Within PBE0-D3(BJ)//ωB97X-D3(BJ), the gas-phase dissociative electron attachment e⁻ + SnMe(NMe2) → SnMe⁻ + NMe2 (remark: not checked against measurements) is found to have a thermochemical threshold at 0 K of 1.67 eV. Within CCSD(T)//ωB97X-D3(BJ), the gas-phase ion-pair formation e⁻ + WO2I → WOI⁺ + O⁻ + e⁻ (remark: not checked against measurements; some of this molecule's thresholds have a large triples correction) is found to have a thermochemical threshold at 0 K of 13.88 eV. Within r2SCAN-D4//ωB97X-D3(BJ), the gas-phase dissociative ionization e⁻ + GeCl3(acac) → GeCl2(acac) + Cl⁺ + 2 e⁻ (acac: acetylacetonato) (remark: not checked against measurements) is found to have a thermochemical threshold at 0 K of 16.38 eV. Within PBE0-D3(BJ)//ωB97X-D3(BJ), H atom elimination from CHFBr<sub>2</sub> upon gas-phase electron capture to leave the CFBr<sub>2</sub>⁻ anion (remark: not checked against measurements) is found to have a thermochemical threshold at 0 K of 1.75 eV. the gas-phase ion-pair formation e⁻ + CClBrI2 → CClI2⁺ + Br⁻ + e⁻ was studied in CCSD(T)//ωB97X-D3(BJ) (remark: not checked against measurements), where its thermochemical threshold at 0 K equals 6.54 eV. Within r2SCAN-D4//ωB97X-D3(BJ), the gas-phase dissociative electron attachment e⁻ + TiMeCl3 → TiMeCl2 + Cl⁻ (remark: not checked against measurements) is found to have a thermochemical threshold at 0 K of 0.91 eV. Within ωB97M-V//ωB97X-D3(BJ), the gas-phase dissociative ionization e⁻ + Ni(CO)2(PMe3) → Ni(CO)2⁺ + PMe3 + 2 e⁻ (remark: not checked against measurements; far from the other functionals; the double hybrid and the other functionals disagree) is found to have a thermochemical threshold at 0 K of 8.69 eV. Within B2GP-PLYP-D3(BJ)//ωB97X-D3(BJ), the gas-phase dissociative ionization e⁻ + AsH(NHMe)2 → As(NHMe)2⁺ + H + 2 e⁻ (remark: not checked against measurements) is found to have a thermochemical threshold at 0 K of 8.66 eV. Within PBE0-D3(BJ)//ωB97X-D3(BJ), the gas-phase dissociative ionization e⁻ + MoCp(CO)2(NO) → MoCp(CO)(NO)⁺ + CO + 2 e⁻ (remark: not checked against measurements; the double hybrid and the other functionals disagree) is found to have a thermochemical threshold at 0 K of 9.33 eV. the gas-phase dissociative electron attachment e⁻ + GeMeI3 → GeI3 + CH3⁻ was studied in r2SCAN-D4//ωB97X-D3(BJ) (remark: not checked against measurements), where its thermochemical threshold at 0 K equals 2.78 eV. the gas-phase dissociative electron attachment e⁻ + LaCl3(PH3) → LaCl2(PH3)⁻ + Cl was studied in PBE0-D3(BJ)//ωB97X-D3(BJ) (remark: not checked against measurements; a ground state's spin is unsure), where its thermochemical threshold at 0 K equals 4.28 eV. the gas-phase dissociative electron attachment e⁻ + HfCpF3 → HfF3⁻ + Cp was studied in ωB97M-V//ωB97X-D3(BJ) (remark: not checked against measurements), where its thermochemical threshold at 0 K equals 3.19 eV. Within PBE0-D3(BJ)//ωB97X-D3(BJ), the GaBr<sub>2</sub>(C<sub>2</sub>H<sub>4</sub>) + Br⁻ channel of DEA to gaseous GaBr<sub>3</sub>(C<sub>2</sub>H<sub>4</sub>) (remark: not checked against measurements) is found to have a thermochemical threshold at 0 K of 0.13 eV. dissociative electron capture by gaseous CHF<sub>2</sub>CHF to form the CHF<sub>2</sub>⁻ anion and neutral CHF (parent molecule: 1,2,2-trifluoroethyl radical) was studied in PBE0-D3(BJ)//ωB97X-D3(BJ) (remark: not checked against measurements), where its thermochemical threshold at 0 K equals 3.48 eV. Within r2SCAN-D4//ωB97X-D3(BJ), the gas-phase dissociative ionization e⁻ + AlMe(hfac) → Al(hfac) + CH3⁺ + 2 e⁻ (hfac: hexafluoroacetylacetonato) (remark: not checked against measurements) is found to have a thermochemical threshold at 0 K of 13.26 eV. Within r2SCAN-D4//ωB97X-D3(BJ), the gas-phase dissociative ionization e⁻ + RuCpH(CO)2 → RuCpH(CO)⁺ + CO + 2 e⁻ (remark: not checked against measurements) is found to have a thermochemical threshold at 0 K of 10.00 eV. Within CCSD(T)//ωB97X-D3(BJ), Br atom elimination from CHFClBr upon gas-phase electron capture to leave the CHFCl⁻ anion (remark: not checked against measurements) is found to have a thermochemical threshold at 0 K of 1.58 eV. Within ωB97M-V//ωB97X-D3(BJ), the gas-phase ion-pair formation e⁻ + RhCp(C2H4)2 → Rh(C2H4)2⁺ + Cp⁻ + e⁻ (remark: not checked against measurements; a ground state's spin is unsure) is found to have a thermochemical threshold at 0 K of 8.51 eV. dissociative electron capture by gaseous WOCl<sub>4</sub>(AsH<sub>3</sub>) to form the WOCl<sub>4</sub>⁻ anion and neutral AsH<sub>3</sub> was studied in PBE0-D3(BJ)//ωB97X-D3(BJ) (remark: not checked against measurements), where its thermochemical threshold at 0 K equals -3.19 eV. the gas-phase dissociative ionization e⁻ + Zr(CH2tBu)Cl3 → Zr(CH2tBu)Cl2⁺ (rearranged) + Cl + 2 e⁻ was studied in PBE0-D3(BJ)//ωB97X-D3(BJ) (remark: not checked against measurements), where its thermochemical threshold at 0 K equals 11.29 eV. the gas-phase dissociative ionization e⁻ + SnCl2(thf) → SnCl2 + THF⁺ + 2 e⁻ (thf: tetrahydrofuran) was studied in r2SCAN-D4//ωB97X-D3(BJ) (remark: not checked against measurements), where its thermochemical threshold at 0 K equals 9.80 eV. the gas-phase dissociative electron attachment e⁻ + SnFCl → SnCl + F⁻ was studied in PBE0-D3(BJ)//ωB97X-D3(BJ) (remark: not checked against measurements), where its thermochemical threshold at 0 K equals 1.74 eV. I atom elimination from CI<sub>3</sub> upon gas-phase electron capture to leave the CI<sub>2</sub>⁻ anion was studied in PBE0-D3(BJ)//ωB97X-D3(BJ) (remark: not checked against measurements), where its thermochemical threshold at 0 K equals -0.22 eV. Within PBE0-D3(BJ)//ωB97X-D3(BJ), the gas-phase dissociative ionization e⁻ + ScMe → Sc + CH3⁺ + 2 e⁻ (remark: not checked against measurements) is found to have a thermochemical threshold at 0 K of 12.34 eV.